crystal	case	theory	minimum Ti-Ti interatomic distance in the cluster [Å]	d_min(Te_surf) [Å]	net Bader charge of the cluster [e]	net Hirshfeld spin moment of the cluster [Bohr magnetons]	cluster–support adhesion energy, E_adh (gas-phase cluster fixed in the adsorbed geometry as reference, positive for binding) [eV]
Ti_4 cluster on monolayer MoTe₂	lowest-energy 3D or upright configuration	r2SCAN+rVV10	2.50	2.66	1.99	5.2	4.85